Simulation summary

Formula; System; Theory; Remark; Result
HfSiO4 layer on the (001) surface of silicon; "O vacancy (charge 0; 0.4 Å into the amorphous HfSiO4 from the interface; nearest its centre are Si at 1.3 Å, Hf at 1.6 Å and O at 2.1 Å) in a stack"; PBEsol on HSE06 geometries; "atoms' shifts narrowly missed their lab check; one small model of the interface"; "initial-state Si 2p binding-energy shift caused by the defect (one atom 3.0 Å from the defect's centre) 0.07 eV; initial-state Si 2p binding-energy shift caused by the defect (one atom 3.1 Å from the defect's centre) 0.05 eV; initial-state O 1s binding-energy shift caused by the defect (one atom 3.3 Å from the defect's centre) 0.14 eV; initial-state Si 2p binding-energy shift caused by the defect (one atom 3.4 Å from the defect's centre) -0.28 eV; initial-state O 1s binding-energy shift caused by the defect (mean over 2 atoms 3.9 Å from the defect's centre, the lower in value of 2 sorts there) 0.00 eV; initial-state O 1s binding-energy shift caused by the defect (one atom 3.9 Å from the defect's centre, the higher in value of 2 sorts there) 0.04 eV"
nitrided SiO2 on the (0001) and (000-1) faces of 4H-SiC; "interstitial H (charge 0; spin moment 1 μB; 1.5 Å into the amorphous SiO2 from the interface at the Si face (0001) of 4H-SiC; nearest its centre are H at 0.0 Å, C at 1.1 Å and H at 1.7 Å) in a stack"; PBEsol on HSE06 geometries; "atoms' shifts narrowly missed their lab check; one small model of the interface; includes a wider rearrangement of the stack; atoms move off their sites"; "initial-state Si 2p binding-energy shift caused by the defect (one atom 3.0 Å from the defect's centre) 0.25 eV; initial-state O 1s binding-energy shift caused by the defect (one atom 3.3 Å from the defect's centre) -0.11 eV; initial-state O 1s binding-energy shift caused by the defect (one atom 3.6 Å from the defect's centre) 0.00 eV; initial-state O 1s binding-energy shift caused by the defect (one atom 3.7 Å from the defect's centre, the 3rd highest in value of 3 sorts there) -0.07 eV; initial-state O 1s binding-energy shift caused by the defect (one atom 3.7 Å from the defect's centre, the 2nd highest in value of 3 sorts there) 0.02 eV; initial-state O 1s binding-energy shift caused by the defect (one atom 3.7 Å from the defect's centre, the highest in value of 3 sorts there) 0.08 eV"